crystal & case & method & remark & interfacial O–Ru contact density (O in the film, Ru in the electrode) [per nm²] & shortest distance from a film oxygen atom to an electrode ruthenium atom [Å] & avg. contact length, film O to electrode Ru [Å] & interfacial Zr–Ru contact density (Zr in the film, Ru in the electrode) [per nm²] & shortest distance from a film zirconium atom to an electrode ruthenium atom [Å] & avg. contact length, film Zr to electrode Ru [Å] \\
\hline
MFM capacitor at V = 0 (film: Pca21 Hf$_{0.5}$Zr$_{0.5}$O$_{2}$ (111), both electrodes: Ru (0001)) & 6 cation planes thick, ordered alloy, hcp Ru strained to fit the film, abrupt single-domain model, polarization counted from cubic fluorite, with Mo in place of all the outermost cations and 1 O added for each outermost cation at its top interface, polarized away from the top interface, at the interface that the polarization points toward & r2SCAN+rVV10 & not checked against measurements & 6.6 & 2.05 & 2.09 & 17.7 & 2.98 & 3.43 \\